When a free-standing 0.73 nm diameter [100] nanowire of Co (Fm-3m) (14 atoms per repeat) is calculated with RPBE on rescaled PBEsol geometries (remark: not checked against measurements), the excess energy over the bulk crystal (0 K) is 0.878 eV/atom and the excess energy per nominal surface area (0 K) is 2.36 J/m².
When an unsupported 1.73-nm-thick nanosheet with (100) faces, made of cubic iridium (Ir) (Fm-3m) (9 ML thick) is calculated with RPBE on rescaled r2SCAN geometries (remark: not checked against measurements), the excess energy over the bulk crystal (0 K) is 0.273 eV/atom and the excess energy per nominal surface area (0 K) is 2.61 J/m².
We ran PBEsol on rescaled r2SCAN geometries on a free-standing [110] nanowire (d = 1.84 nm) of cubic IrAl (Pm-3m) (84-atom Al42Ir42 repeat unit) (remark: not checked against measurements) and found that its excess energy over the bulk crystal (0 K) is 0.501 eV/atom and its excess energy per nominal surface area (0 K) is 2.76 J/m².
We ran RPBE on rescaled r2SCAN geometries on a free-standing [10-10] nanowire (d = 0.73 nm) of hexagonal tantalum nitride (TaN) (P-6m2) (20-atom Ta10N10 repeat unit) (remark: not checked against measurements) and found that its excess energy over the bulk crystal (0 K) is 1.037 eV/atom and its excess energy per nominal surface area (0 K) is 2.78 J/m².
When an unsupported 1.76-nm-thick nanosheet with (001) faces, made of tetragonal tantalum arsenide (TaAs) (I4_1md) (12-atomic-layer slab, asymmetrically terminated, topmost layer Ta) is calculated with r2SCAN meta-GGA (remark: not checked against measurements; magnetic here, unlike the bulk, perhaps spuriously), the excess energy over the bulk crystal (0 K) is 0.273 eV/atom and the excess energy per nominal surface area (0 K) is 2.21 J/m².
We ran r2SCAN meta-GGA on an unsupported 0.99-nm-thick nanosheet with (0001) faces, made of hexagonal tungsten carbide (WC) (P-6m2) (7 atomic planes, top and bottom surfaces terminated by tungsten) (remark: not checked against measurements) and found that its excess energy over the bulk crystal (0 K, surplus atoms referred to W metal) is 0.469 eV/atom and its excess energy per nominal surface area (0 K, surplus atoms referred to W metal) is 3.57 J/m².
We ran r2SCAN meta-GGA on a free-standing [110] nanowire (d = 1.02 nm) of cubic nickel disilicide (NiSi2) (Fm-3m) (24-atom Ni8Si16 repeat unit) (remark: not checked against measurements) and found that its excess energy over the bulk crystal (0 K) is 0.489 eV/atom and its excess energy per nominal surface area (0 K) is 1.54 J/m².
When an unsupported 4.98-nm-thick nanosheet with (111) faces, made of cubic silver (Ag) (Fm-3m) (21 ML thick) is calculated with PBEsol on rescaled r2SCAN geometries (remark: not checked against measurements), the excess energy over the bulk crystal (0 K) is 0.042 eV/atom and the excess energy per nominal surface area (0 K) is 0.99 J/m².
We ran RPBE on rescaled r2SCAN geometries on a free-standing 0.43 nm thick (110) film of Mo3Si (Pm-3n) (5 atomic layers, both faces Si-terminated) (remark: not checked against measurements) and found that its excess energy over the bulk crystal (0 K, surplus atoms referred to diamond Si) is 0.590 eV/atom and its excess energy per nominal surface area (0 K, surplus atoms referred to diamond Si) is 1.38 J/m².
We ran r2SCAN meta-GGA on an unsupported 0.44-nm-thick nanosheet with (110) faces, made of cubic gold (Au) (Fm-3m) (3 ML thick) (remark: not checked against measurements) and found that its excess energy over the bulk crystal (0 K) is 0.571 eV/atom and its excess energy per nominal surface area (0 K) is 1.14 J/m².
We ran PBEsol on rescaled r2SCAN geometries on a free-standing 0.48 nm diameter [100] nanowire of RuAl (Pm-3m) (4 atoms per repeat, as Al2Ru2) (remark: not checked against measurements) and found that its excess energy over the bulk crystal (0 K) is 1.995 eV/atom and its excess energy per nominal surface area (0 K) is 2.88 J/m².
We ran PBEsol on rescaled r2SCAN geometries on an unsupported 1.13-nm-thick nanosheet with (110) faces, made of tetragonal copper dialuminide (CuAl2) (I4/mcm) (11 atomic planes, both surfaces ending in Al 0.77 Å above the adjacent Cu plane as cut) (remark: not checked against measurements) and found that its excess energy over the bulk crystal (0 K, surplus atoms referred to Cu metal) is 0.180 eV/atom and its excess energy per nominal surface area (0 K, surplus atoms referred to Cu metal) is 1.13 J/m².
We ran r2SCAN meta-GGA on a free-standing 1.26 nm diameter [100] nanowire of MoSi2 (I4/mmm) (30 atoms per repeat, as Mo10Si20) (remark: not checked against measurements) and found that its excess energy over the bulk crystal (0 K) is 0.654 eV/atom and its excess energy per nominal surface area (0 K) is 2.47 J/m².
When a free-standing [110] nanowire (d = 1.16 nm) of cubic rhodium silicide (RhSi) (P2_13) (54-atom Rh27Si27 repeat unit) is calculated with PBEsol on rescaled r2SCAN geometries (remark: not checked against measurements), the excess energy over the bulk crystal (0 K) is 0.613 eV/atom and the excess energy per nominal surface area (0 K) is 2.22 J/m².
When a free-standing [100] nanowire (d = 0.56 nm) of cubic nickel monoaluminide (NiAl) (Pm-3m) (6-atom Al3Ni3 repeat unit) is calculated with r2SCAN meta-GGA (remark: not checked against measurements; magnetic here, unlike the bulk, perhaps spuriously), the excess energy over the bulk crystal (0 K) is 1.262 eV/atom and the excess energy per nominal surface area (0 K) is 2.41 J/m².
When a free-standing 0.98 nm thick (100) film of PtAl (P213) (8 atomic layers, both faces Al/Pt-terminated and cut 0.92 Å above the next Al/Pt layer) is calculated with r2SCAN meta-GGA (remark: not checked against measurements), the excess energy over the bulk crystal (0 K) is 0.288 eV/atom and the excess energy per nominal surface area (0 K) is 1.55 J/m².
We ran PBEsol on rescaled r2SCAN geometries on an unsupported 0.57-nm-thick nanosheet with (001) faces, made of tetragonal tantalum phosphide (TaP) (I4_1md) (4-atomic-layer slab, asymmetrically terminated, topmost layer Ta) (remark: not checked against measurements) and found that its excess energy over the bulk crystal (0 K) is 0.948 eV/atom and its excess energy per nominal surface area (0 K) is 2.78 J/m².
When a free-standing 1.51 nm diameter [2-1-10] nanowire of Ru (P63/mmc) (36 atoms per repeat) is calculated with r2SCAN meta-GGA (remark: not checked against measurements; magnetic here, unlike the bulk, perhaps spuriously), the excess energy over the bulk crystal (0 K) is 0.728 eV/atom and the excess energy per nominal surface area (0 K) is 3.26 J/m².
We ran RPBE on rescaled r2SCAN geometries on a free-standing 0.49 nm thick (11-20) film of MoP (P-6m2) (3 atomic layers) (remark: not checked against measurements) and found that its excess energy over the bulk crystal (0 K) is 0.742 eV/atom and its excess energy per nominal surface area (0 K) is 1.98 J/m².
We ran PBEsol on rescaled r2SCAN geometries on a free-standing [110] nanowire (d = 0.6 nm) of cubic tungsten (W) (Im-3m) (periodic cell containing 8 atoms) (remark: not checked against measurements) and found that its excess energy over the bulk crystal (0 K) is 2.517 eV/atom and its excess energy per nominal surface area (0 K) is 3.84 J/m².
We ran r2SCAN meta-GGA on a free-standing [100] nanowire (d = 0.46 nm) of tetragonal dimolybdenum nitride (Mo2N) (I4_1/amd) (6-atom Mo4N2 repeat unit) (remark: not checked against measurements; magnetic here, unlike the bulk, perhaps spuriously) and found that its excess energy over the bulk crystal (0 K) is 1.531 eV/atom and its excess energy per nominal surface area (0 K) is 2.38 J/m².
When an unsupported 0.74-nm-thick nanosheet with (10-10) faces, made of hexagonal vanadium disilicide (VSi2) (P6_222) (11-layer slab, Si-terminated on both sides, outermost Si–Si interlayer spacing 0.64 Å before relaxation) is calculated with r2SCAN meta-GGA (remark: not checked against measurements), the excess energy over the bulk crystal (0 K, surplus atoms referred to diamond Si) is 0.437 eV/atom and the excess energy per nominal surface area (0 K, surplus atoms referred to diamond Si) is 2.08 J/m².
When a free-standing [110] nanowire (d = 0.78 nm) of cubic ruthenium monosilicide (RuSi) (Pm-3m) (16-atom Ru8Si8 repeat unit) is calculated with PBEsol on rescaled r2SCAN geometries (remark: not checked against measurements), the excess energy over the bulk crystal (0 K) is 1.063 eV/atom and the excess energy per nominal surface area (0 K) is 2.70 J/m².
When a free-standing 0.96 nm diameter [2-1-10] nanowire of Os (P63/mmc) (14 atoms per repeat) is calculated with PBEsol on rescaled r2SCAN geometries (remark: not checked against measurements), the excess energy over the bulk crystal (0 K) is 1.472 eV/atom and the excess energy per nominal surface area (0 K) is 4.04 J/m².